{"formula": "SnGe", "sg": "P6₃mc", "case": "-1.6% uniaxial strain parallel to [11-20]", "xc": "GFN1-xTB (tight binding)", "energy relative to the unstrained cell [meV/atom]": 1.567, "uniaxial stress, positive in tension [GPa]": -1.103}
{"formula": "Al₆PAs₅", "sg": "Cm", "xc": "PET-MAD-S 1.6 (machine-learned potential)", "shear modulus (Hill average) [GPa]": 41.09, "Young's modulus (Hill average) [GPa]": 103.0, "Poisson's ratio (Hill average)": 0.253, "Vickers hardness (empirical estimate) [GPa]": 6.204, "longitudinal speed of sound in a polycrystal [km/s]": 5.972, "transverse speed of sound in a polycrystal [km/s]": 3.432}
{"formula": "lanthanum oxyselenide", "sg": "P-3m1", "case": "+1% (10-10) biaxial strain, out-of-plane dimension fixed", "xc": "DFT-PBEsol", "mean distance to the nearest neighbour [Å]": 2.542, "shortest distance from Se to its first shell of neighbours [Å]": 3.121, "longest distance from Se to its first shell of neighbours [Å]": 3.133}
{"formula": "Sn₂Zr₃Ca₃C₂", "sg": "P-4m2", "case": "+1% (100) biaxial strain, out-of-plane dimension fixed", "xc": "SevenNet-0 (machine-learned potential)", "energy relative to the unstrained cell [meV/atom]": 2.346, "mean in-plane stress, positive in tension [GPa]": 1.709}
{"formula": "yttrium(III) iodide", "case": "atomically thin sheet", "xc": "LAK", "ionization energy [eV]": 6.9}
{"formula": "ScCuSiO₄", "sg": "I2₁2₁2₁", "case": "at 3 GPa", "xc": "rSCAN", "calculated band gap [eV]": 1.6}
{"formula": "Pb₁₁GaV₁₂Zr₂", "sg": "P-6m2", "xc": "DFT-PBE", "largest spin moment on one atom [μB]": 0.000}
{"formula": "CaCoF4", "sg": "C2/c", "xc": "PBE+U", "volume [Å³/atom]": 13}
{"formula": "Zn₆SeS₂Te₃", "sg": "P31m", "case": "(0001)-plane biaxial strain: -1.6%", "xc": "Stillinger-Weber (force field)", "lowest optical phonon at the zone centre (negative if imaginary) [cm⁻¹]": 80.70}
{"formula": "SnOS", "sg": "P2₁3", "xc": "revPBE", "remark": "doubtful: the gap is so narrow that the bands may be inverted", "mean electron effective mass [m_e]": 0.08}
{"formula": "Ni₂Co₃Fe₅", "sg": "Cmmm", "case": "(001)-plane biaxial strain: -1%", "xc": "DFT-PBE", "density of states within about 0.2 eV of the Fermi level [states/eV per atom]": 0.947, "spin polarisation near the Fermi level [%]": -56.97, "largest spin moment on one atom [μB]": 2.682}
{"formula": "TaTiSi₄", "sg": "Amm2", "xc": "DFT-PBE", "volume [Å³/atom]": 15}
{"formula": "Ga3AlAs4", "sg": "P-4m2", "xc": "DFT (LDA)", "calculated band gap [eV]": 0.3, "experimental value": "Ga0.75Al0.25As (alloy, F-43m): band gap 1.81 eV (film, 300 K, direct, reflectivity)"}
{"formula": "Sn₃TiTe₈", "sg": "R-3m", "xc": "DFT-PBEsol", "calculated band gap [eV]": 0.0}
{"formula": "TiNbSnSrO₆", "sg": "F-43m", "case": "(001)-plane biaxial strain: -0.75%", "xc": "DFT-PBE", "density [g/cm³]": 5.782, "mean distance to the nearest neighbour [Å]": 2.151, "shortest distance from Sn to its first shell of neighbours [Å]": 2.811, "longest distance from Sn to its first shell of neighbours [Å]": 2.829, "strain normal to the (001) plane [%]": 0.507}
{"formula": "lanthanum rhodium oxide", "sg": "R-3c", "xc": "HSEsol", "calculated smallest direct gap [eV]": 2.228, "experimental value": "LaRhO3 (Pnma): band gap 1.35 eV"}
{"formula": "VInO₃", "sg": "R3c", "case": "-1.2% uniaxial strain parallel to [0001]", "xc": "LAK", "net magnetic moment [μB/atom]": 0.4}
{"formula": "AlGaN₂", "sg": "Pmc2₁", "case": "under uniaxial strain of -3% in the [010] direction, other dimensions fixed", "xc": "PW91", "calculated band gap [eV]": 3.2}
{"formula": "GaN", "case": "sheet", "xc": "PBEsol+D3(BJ)", "electron affinity [eV]": 3.0}
{"formula": "ReO3-type aluminum trifluoride", "case": "(111)-plane biaxial strain: +1.5%", "xc": "DFT-PBEsol", "energy relative to the unstrained cell [meV/atom]": 2.830, "mean in-plane stress, positive in tension [GPa]": 3.017}
{"formula": "NbTaBi₂O₈", "sg": "Pm", "case": "+3% uniaxial strain parallel to [100]", "xc": "PBE0@PBE", "calculated smallest direct gap [eV]": 4.846}
{"formula": "Ni₃Ru₅", "sg": "Im-3m", "xc": "SevenNet-l3i5 (machine-learned potential)", "lowest optical phonon at the zone centre (negative if imaginary) [cm⁻¹]": -100.2}
{"formula": "Ni₃IrGe₂Si₂", "sg": "Pm", "case": "(100)-plane biaxial strain: +4.5%", "xc": "DFT-PBE", "density of states within about 0.2 eV of the Fermi level [states/eV per atom]": 0.384, "energy relative to the unstrained cell [meV/atom]": 32.34, "mean in-plane stress, positive in tension [GPa]": 7.684}
{"formula": "AlGa₂ScO₆", "sg": "Cm", "case": "at 3 GPa", "xc": "DFT-PBE", "mean electron effective mass [m_e]": 0.34}
{"formula": "Al₃As₂PO₁₂", "sg": "C2", "case": "+0.8% uniaxial strain parallel to [001]", "xc": "CHGNet 0.3.0 (machine-learned potential)", "energy relative to the unstrained cell [meV/atom]": 0.136, "uniaxial stress, positive in tension [GPa]": 0.380}
{"formula": "MoPr₂N₂O₂", "sg": "P-6m2", "case": "at 2.5 GPa", "xc": "DFT-PBE", "lattice constant a [Å]": 3.434, "lattice constant c [Å]": 9.787, "density [g/cm³]": 7.274, "mean distance to the nearest neighbour [Å]": 2.191, "mean distance from the Pr site to its 6 nearest neighbours [Å]": 2.433}
{"formula": "SnSiO₄", "sg": "F-43m", "xc": "MACE-MPA-0+D3(BJ) (machine-learned potential)", "bulk modulus [GPa]": 103}
{"formula": "Sr2BiNbO6", "sg": "Pmm2", "xc": "rVV10", "remark": "without LO-TO splitting", "highest zone-center phonon frequency [cm-1]": 727}
{"formula": "Zn₂CdSe₃", "sg": "P3m1", "xc": "DFT-PBE", "mean electron effective mass [m_e]": 0.07}
{"formula": "MoTiSr₂O₆", "sg": "P4/mmm", "xc": "CHGNet 0.3.0 (machine-learned potential)", "remark": "without LO-TO splitting", "highest zone-center phonon frequency [cm-1]": 611}
{"formula": "Hf2GeSiO8", "sg": "I-4m2", "xc": "DFT-PBE", "mean electron effective mass [m_e]": 0.56}
{"formula": "sinoite (disilicon dinitride oxide)", "case": "+1% uniaxial strain parallel to [100]", "xc": "DFT (LDA)", "calculated smallest direct gap [eV]": 5.688}